Simulation summary

tetragonal Na8Sr (space group I4/mmm, tetragonal) was studied in DFT (r2SCAN), where its density equals 1.24 g/cm³, its formation energy with respect to competing phases equals 22 meV atom⁻¹, its cohesive energy (E_coh) equals 1.14 eV atom⁻¹ and its density of states at the Fermi energy equals 0.56 per eV per atom.